DFT results

crystal  case  theory  remark  axial ⁹¹Zr hyperfine coupling b (A∥ = a + 2b) [MHz]
monoclinic zirconia  Cl_O–Sc_Zr pair, charge +1, spin 1/2, on the O site with 3 Zr at a mean 2.09 Å, about C1 symmetry, nucleus: Zr with 6 O at 2.03 to 2.28 Å and 1 Cl at 2.54 Å, 4.92 Å from the atom with the most spin  r²SCAN on HSE06 geometries  this charge is never the stable one; the isotropic part lacks core polarization; in a test radical the isotropic part was over 25% off the all-electron value  -3.51